First-principles data

r2SCAN+rVV10 gives ZrTi2 (20-21) (space group P6/mmm) a WF of 3.33 eV.

the study of a defect (r2SCAN, against HSE06's band edges) predicts that As_{Se} in AgCuHgSiSe4 (space group I-4) has an E_f(defect) at E_F = (E_V + E_C)/2 for the most favorable chemical potentials of 0.85 eV.

r²SCAN gives LaTa2O6 (40-3) (space group C2/m) a WF of 2.70 eV.

r²SCAN gives AgAu (01-12) (space group R-3m) a WF of 4.74 eV.

r²SCAN predicts that pyrite-type RhTe2 has an incompressibility of 103 GPa.

r²SCAN gives the (100) surface of forsterite (Mg2SiO4) (space group Pnma) a surface energy σ of 1.20 J/m2.

an optimally tuned hybrid with spin-orbit coupling gives ordered Sn0.5Ge0.5O2 (space group I41md) a calculated E_g of 3.74 eV.

r²SCAN predicts that Cs3GaO3 (space group P21/c) has a cell volume per atom of 23.3 Å^3/atom.

r2SCAN+rVV10 gives Cs3Hg6Bi (space group R3m) a density of 8.09 g/cc, an E_hull (compound itself excluded from the hull) of 25 meV/atom and a cohesive energy of the solid of 1.23 eV per atom.

r²SCAN gives LaCoGe (space group P4/nmm) a shear modulus μ of 35 GPa and a Young's modulus of elasticity of 87 GPa.

RPBE predicts that Ag2InGaTe4 (110) (space group I-4) (remark: relaxed again to a volume 13% larger than its try's) has an E_ad of H using RPBE of 0.21 eV.

r²SCAN predicts that Ag4Sb2O5 (001) (space group Pnna) has a surface energy σ of 0.28 J/m2.

HSE06 gives Ca4N2HBr (space group R-3m) a calculated smallest direct gap of 3.25 eV and a calculated energy gap including spin-orbit interaction of 3.25 eV.

r²SCAN gives SrNi2Pt3 (space group P6/mmm) a highest magnetic moment on any atom of 0.54 μ_B, a μ_0M_s of 0.00 T, a magnitude of the spin polarisation of the Fermi-level density of states of 0.00 % and a lowest energy among non-FM spin configurations, referenced to FM of -17 meV per magnetic atom.

a hydrogen-like model (on r2SCAN's band mass) predicts that Li_{i} in bixbyite In2O3 (remark: a hydrogen-like estimate) has a donor ionisation energy E_C − E_D calculated with DD-RSH-CAM of 0.03 eV and a DD-RSH-CAM depth of the defect's deepest level from the nearer band edge of 0.03 eV.

r2SCAN+rVV10 gives Zr2TcIn (space group Fm-3m) a density of 8.36 g/cc, an E_hull (compound itself excluded from the hull) of 157 meV/atom, a cohesive energy of the solid of 5.62 eV per atom and a total density of states (TDOS) at E_F of 0.52 per eV per atom.